Simulation summary

Q: What does rev-vdW-DF2 give for the Mg_Ti defect 1.1 Å beneath the Si/Ti-terminated (0001) surface of Ti$_5$Si$_3$ (remark: this method missed its lab check on pure metals)?
A: The Mg_Ti defect formation energy with chemical potentials from solid Mg and solid Ti is 1.53 eV and the E$_{segr}$ from a like site at 3.8 Å depth to this site (negative if exothermic) is -0.07 eV.

Q: What does RPBE on r2SCAN geometries give for zirconium in place of an hafnium atom in amorphous Hf$_{41}$Si$_{11}$N$_{48}$ (mean over sites) (remark: not checked against measurements; a learned potential made the glass)?
A: The substitution energy relative to bulk Zr and bulk Hf is -0.09 eV.

Task: estimate the r2SCAN+rVV10 on rescaled rev-vdW-DF2 geometries result for the Zr_Si defect 4.9 Å beneath the Ni/Si-terminated (111) surface of NiSi (axes b < a < c) (remark: the same calculation in rev-vdW-DF2 missed its lab check on pure metals).
Answer: Zr_Si defect formation energy with chemical potentials from solid Zr and solid Si 0.67 eV

Task: estimate the r2SCAN meta-GGA result for hafnium in place of an nickel atom in amorphous Ni$_{50}$Ta$_{50}$ (mean over sites) (remark: not checked against measurements; a learned potential made the glass; only 2 sites gave a value).
Answer: substitution energy relative to bulk Hf and bulk Ni 1.12 eV

Q: What does RPBE on rescaled rev-vdW-DF2 geometries give for Nb-doped ferromagnetic Co(0001) (one Co site substituted, 4.0 Å below the surface) (remark: the same calculation in rev-vdW-DF2 missed its lab check on pure metals)?
A: The substitution energy ΔE$_{sub}$ (Nb source: solid Nb, Co sink: bulk ferromagnetic Co) is 0.25 eV.

Q: What does BEEF-vdW on rescaled rev-vdW-DF2 geometries give for iridium incorporated at one Si lattice site 4.1 Å beneath the NbSi$_2$(10-12) surface (Si-terminated) (remark: the same calculation in rev-vdW-DF2 missed its lab check on pure metals)?
A: The Ir_Si defect formation energy with chemical potentials from solid Ir and solid Si is 1.46 eV.

Q: What does BEEF-vdW on rescaled rev-vdW-DF2 geometries give for Ge_Ti in TiSi$_2$(131) (C54 phase, Si/Ti termination, site depth 0.6 Å) (axes a < b < c, Ge relaxes off the site) (remark: the same calculation in rev-vdW-DF2 missed its lab check on pure metals)?
A: The Ge_Ti defect formation energy with chemical potentials from solid Ge and solid Ti is 2.61 eV and the E$_{segr}$ from a like site at 4.6 Å depth to this site (negative if exothermic) is -1.45 eV.

Task: estimate the rev-vdW-DF2 result for Pd substituting for one Cu atom at a depth of 1.0 Å in Al-terminated θ-CuAl$_2$(001) (remark: this method missed its lab check on pure metals).
Answer: Pd_Cu defect formation energy with chemical potentials from solid Pd and solid Cu -1.39 eV and E$_{segr}$ from a like site at 3.5 Å depth to this site (negative if exothermic) -0.16 eV

Task: estimate the r2SCAN+rVV10 on rescaled rev-vdW-DF2 geometries result for P substituted for one Ti atom 0.2 Å below the TiN(100) surface (P relaxes off the site) (remark: the same calculation in rev-vdW-DF2 missed its lab check on pure metals).
Answer: substitution energy of P for Ti (P referenced to gas-phase PH$_3$ minus 3/2 H$_2$, Ti to solid Ti) 3.78 eV and E$_{segr}$ from a like site at 4.2 Å depth to this site (negative if exothermic) -2.49 eV

Q: What does rev-vdW-DF2 give for Si-terminated hexagonal MoSi$_2$(10-11) with one Mo atom 1.7 Å below the surface replaced by In (In relaxes off the site) (remark: this method missed its lab check on pure metals)?
A: The substitution energy of In for Mo (In referenced to gas-phase InH$_3$ minus 3/2 H$_2$, Mo to solid Mo) is -0.42 eV and the E$_{segr}$ from a like site at 4.6 Å depth to this site (negative if exothermic) is -2.88 eV.

Task: estimate the r2SCAN meta-GGA result for platinum in place of an titanium atom in amorphous Ti$_{38}$B$_{25}$N$_{37}$ (mean over sites) (remark: not checked against measurements; a learned potential made the glass).
Answer: substitution energy relative to bulk Pt and bulk Ti 2.91 eV

Task: estimate the rev-vdW-DF2 result for Nb in place of one W atom 3.1 Å below the W(100) surface (remark: this method missed its lab check on pure metals).
Answer: Nb_W defect formation energy with chemical potentials from solid Nb and solid W -0.31 eV and E$_{segr}$ from a like site at 4.6 Å depth to this site (negative if exothermic) -0.14 eV

Task: estimate the RPBE on rescaled rev-vdW-DF2 geometries result for Ru in place of one Si atom in the top plane of the Si/Ti-terminated TiSi(210) surface (axes b < c < a) (remark: the same calculation in rev-vdW-DF2 missed its lab check on pure metals).
Answer: Ru_Si defect formation energy with chemical potentials from solid Ru and solid Si 1.57 eV and E$_{segr}$ from a like site at 5.0 Å depth to this site (negative if exothermic) 0.15 eV

Task: estimate the rev-vdW-DF2 result for a substitutional Nb atom in the top layer of Rh(100) (remark: this method missed its lab check on pure metals).
Answer: Nb_Rh defect formation energy with chemical potentials from solid Nb and solid Rh -1.41 eV and E$_{segr}$ from a like site at 3.7 Å depth to this site (negative if exothermic) 0.25 eV

Task: estimate the rev-vdW-DF2 result for Zr in place of one Ru atom 3.9 Å below the stepped Ru(10-15) surface (remark: this method missed its lab check on pure metals).
Answer: Zr_Ru defect formation energy with chemical potentials from solid Zr and solid Ru -0.61 eV

Task: estimate the RPBE on r2SCAN geometries result for tin in place of an titanium atom in amorphous Ti$_{47}$N$_{33}$O$_{20}$ (mean over sites) (remark: not checked against measurements; a learned potential made the glass).
Answer: substitution energy relative to bulk Sn and bulk Ti 5.10 eV